At the WC level, a nitrogen dopant on an oxygen site (6-fold site) in ordered SrZr0.5Ti0.5O3 (I4/m) (16.7% N doping) shows a calculated widest gap near the Fermi level of 1.467 eV and a calculated gap between filled and empty levels of 0.000 eV.

According to DFT (LDA), a sheet of BiSbSeTe2 (R3m) (1 layer) (remark: doubtful: it includes the strain energy of another functional's geometry) has an energy of formation of -0.13 eV/atom.